* quartz (SiO2) (space group P3_221, #154), (F(i) + As(Si)) complex, charge +1, spin 1/2, about C1 symmetry, nucleus: F with 1 O at 1.93 Å, part of the defect and with the most spin: DD-PBE0 on HSE06 geometries a_iso(¹⁹F) 703 MHz, anisotropic hf coupling A_aniso of ¹⁹F (A∥ = A_iso + 2A_aniso) 1085 MHz, Voronoi atomic spin population ρ 0.576 electrons
* 4H-SiC, (F(i) + F(i)) complex, 4H polytype, charge -1, spin 1/2, about Cs symmetry, nucleus: F with 1 Si at 1.70 Å, part of the defect, 2.21 Å from the atom with the most spin, mean of 2 alike: r²SCAN on HSE06 geometries (remark: this charge is never the stable one; in a test radical the isotropic part was over 25% off the all-electron value) a_iso(¹⁹F) 322 MHz, anisotropic hf coupling A_aniso of ¹⁹F (A∥ = A_iso + 2A_aniso) 73.5 MHz
* monoclinic HfO2, (H(i) + F(i)) complex, charge +1, spin 1/2, about C1 symmetry, nucleus: F with 2 O at 2.12 to 2.29 Å and 3 Hf at 2.22 to 2.48 Å, part of the defect, 2.12 Å from the atom with the most spin: DD-PBE0 on HSE06 geometries a_iso(¹⁹F) 319 MHz, anisotropic hf coupling A_aniso of ¹⁹F (A∥ = A_iso + 2A_aniso) 155 MHz, Voronoi atomic spin population ρ 0.079 electrons